[r²SCAN+rVV10] rhombohedral ZnGa4As4S (space group No. 160): electron effective mass = 0.08 electron masses
[DFT-LDA] orthorhombic Ta2NbCo6Ga3 (space group No. 71): magnetic moment = 0.42 μB per atom